First-principles data

Al6SO2Se6 [Imm2]; hybrid DFT (HSE06); energy of mixing from Al2SSe2 and Al2OSe2 in the Imm2 structure 1.463 meV/atom